compound; space group; system; theory; volume [Å³ per atom]
SrRh₂Sb₂; No. 129; no spin; DFT-r2SCAN; 22.1